DFT results

compound	space group	system	method	remark	result	measured
V2Ir3Ga	P4/mmm	-	WC	-	calculated bandgap energy 0.00 eV	-
PdPt7Si4	#121	-	PBEsol+DMFT	-	max. long-lived d moment (PM state) 0.021 μB; largest instantaneous d-shell magnetic moment 0.747 μB; quasiparticle mass enhancement 1.003	-
CuPt-ordered InAlP2	R3m	at 3 GPa	DFT-PBEsol	-	lowest optical phonon frequency at Γ (imaginary shown as negative) 69.42 cm⁻¹; direction-averaged lattice contribution to the thermal conductivity at 300 K 34.28 W m⁻¹ K⁻¹; lattice thermal conductivity perpendicular to the c axis at 300 K 38.21 W m⁻¹ K⁻¹; lattice thermal conductivity in the c direction at 300 K 26.44 W m⁻¹ K⁻¹; isotropic average of the lattice thermal conductivity tensor at 300 K in the absence of isotopic disorder 34.39 W m⁻¹ K⁻¹	-
InGa3P2Sb2	P-4m2	-3% biaxial strain in the (001) plane	DFT (r2SCAN)	-	cell volume per atom 24.9 A^3/atom	-
BePb2SnTe4	#10	-	AM05	doubtful: it includes the strain energy of another functional's geometry	heat of formation -0.14 eV atom⁻¹	-
chalcopyrite zinc silicon arsenide	-	under 6 GPa pressure	DFT-PBEsol	-	a-axis length 5.469 Å; c-axis length 10.68 Å; crystal density 5.058 g/cm3; ⟨dNN⟩ 2.336 Å; distance from arsenic to the closest atom in its first coordination shell 2.322 Å; distance from arsenic to the furthest atom in its first coordination sphere 2.379 Å	ZnSiAs2 (chalcopyrite, I-42d) at ambient pressure: a = 5.61, c = 10.88 Å (298 K), density = 4.7 g/cm³
IrRhZnSn	F-43m	-	DFT-PBEsol	-	heat of formation -0.32 eV atom⁻¹	-
GaIn2N4Sc	#160	-	DFT-PBEsol	without LO-TO splitting	maximum zone-center phonon frequency (no LO-TO splitting) 604 cm⁻¹	-